Calculated properties

According to DFT (r2SCAN), a Zn atom (bonded to 5 O; to 4 O without the defect; 2.59 Å from the defect) at interstitial H (charge -1; as a hydroxyl; nearest metals Ga at 2.4 Å, Zn at 2.6 Å, Ga at 2.6 Å, In at 2.7 Å and In at 2.9 Å) in InGaZnO4 quenched into the amorphous state at 3 K ps⁻¹ (remark: such values missed their lab check; a learned potential made the glass; metals trap two of the electrons, and in HSE06 such forms are almost never as stable as charge +1; includes a lasting rearrangement of the glass) has a ⁶⁷Zn quadrupole coupling constant (C_Q) of 25.1 MHz and an asymmetry parameter of the nuclear quadrupole interaction of 0.48.